Computed values

elementary step SiF2* → SiF* + F* on O-covered Mo(110) with 10.7 preadsorbed O atoms per nm², periodic surface cell of 1.12 square nanometres by harmonic transition-state theory on rev-vdW-DF2 (remark: this method missed its lab check on clean surfaces' barriers; the layer has a lower arrangement that the search missed; the layer rearranges into a higher form than its reference, and a lower one may exist; any barrier to entering the layer is left out) -> log10(sr) at 300 °C, with sr the reactive sticking coefficient without blocking by the layer 0.0
reaction Ru(EtCp)2* → Ru(cyclo[C(CHCH3)CHCHCHCH])(EtCp)* + H* on Ru(0001) precovered with 7.5 NH per nm², periodic surface cell of 1.59 square nanometres by harmonic transition-state theory on optB88-vdW//rev-vdW-DF2 (remark: the same calculation in rev-vdW-DF2 missed its lab check on clean surfaces' barriers; any barrier to entering the layer is left out; may be too fast, as any rise to the separated fragments isn't counted) -> log10(sr) at 300 °C, with sr the reactive sticking coefficient without blocking by the layer -4.8